Calculated properties

Compound & System & Functional & Remark & ¹⁷O quadrupole coupling C_Q (eQV_zz/h) [MHz] \\
\hline
amorphous In-Ga-Zn-O (In:Ga:Zn = 5:1:6) & O atom (bonded to 1 In and 2 Zn; to 2 In and 2 Zn without the defect; 3.64 Å from the defect) at an O vacancy holding two H (charge +2; as one H on metal and a hydroxyl; the missing O was bonded to 1 In and 2 Zn; nearest metals Zn at 1.9 Å, Zn at 2.0 Å, In at 2.2 Å, Zn at 2.7 Å and Zn at 3.1 Å) & HSE06 on r²SCAN geometries & such values missed their lab check; a learned potential made the glass & 6.24 \\